Simulation summary

According to rev-vdW-DF2, the reaction Zr(N(CH3)2)3Cp(g) + Si2Cl6(g) + 4 H2(g) → ZrSi2(s) + 3 CH3NCH2(g) + 5/2 C2H4(g) + 6 HCl(g) (remark: this method missed its lab check, putting depositions too far uphill) has a ΔE_el for the reaction of 8.37 eV, a Δ_rG at 200 °C, p_i = 1 bar for every gas of 3.92 eV, a Δ_rG at 300 °C, p_i = 1 bar for every gas of 3.04 eV and a Δ_rG at 400 °C, p_i = 1 bar for every gas of 2.16 eV.
At the r2SCAN+rVV10//rev-vdW-DF2 level, the reaction WH2Cp2(g) + 4/17 (CH3)3CNH2(g) → W(s) + 62/17 CH3CCH(g) + 2/17 N2(g) (remark: this method missed its lab check, putting depositions too far uphill) shows a ΔE_el for the reaction of 5.29 eV, a Δ_rG at 200 °C, p_i = 1 bar for every gas of 2.72 eV, a Δ_rG at 300 °C, p_i = 1 bar for every gas of 2.21 eV and a Δ_rG at 400 °C, p_i = 1 bar for every gas of 1.70 eV.
According to rev-vdW-DF2, the reaction 1/2 [Cu(Me-amd)]2(g) + 5/2 H2O2(g) → Cu(s) + CH3NC(CH3)NCO(g) + 4 H2O(g) (Me-amd: N,N'-dimethylacetamidinate) (remark: this method missed its lab check, putting depositions too far uphill) has a ΔE_el for the reaction of -7.28 eV, a Δ_rG at 200 °C, p_i = 1 bar for every gas of -8.88 eV, a Δ_rG at 300 °C, p_i = 1 bar for every gas of -9.19 eV and a Δ_rG at 400 °C, p_i = 1 bar for every gas of -9.50 eV.
At the RPBE//rev-vdW-DF2 level, the reaction 3 MoO2Br2(g) + 8 HCOOH(g) → Mo(s) + 2 MoOBr3(g) + 8 CO2(g) + 4 H2(g) + 4 H2O(g) (remark: this method missed its lab check, putting depositions too far uphill) shows a ΔE_el for the reaction of -0.14 eV, a Δ_rG at 200 °C, p_i = 1 bar for every gas of -5.01 eV, a Δ_rG at 300 °C, p_i = 1 bar for every gas of -5.86 eV and a Δ_rG at 400 °C, p_i = 1 bar for every gas of -6.72 eV.